V₂Si₂O₈(OH)₂·H₂O (P1̄) by r2SCAN+U+rVV10 -> B0 29 GPa
SrCuC (P3̄m1) by DFT (r2SCAN) -> B0 48 GPa
Sc6Hf15C19 (P-3) by DFT (r2SCAN) -> B0 190 GPa
Mg4ZnS5 (P2/m) by r2SCAN+rVV10 -> B0 76 GPa
CuMg8Zn6AlSe16 (I-42m) by DFT (r2SCAN) -> B0 56 GPa
alpha-Ta₅Si₃ by DFT (r2SCAN) -> B0 230 GPa
CaLaAlSi (Amm2) by DFT (r2SCAN) -> B0 53 GPa
Ni2GaGe3 (R3m) by DFT (r2SCAN) -> B0 122 GPa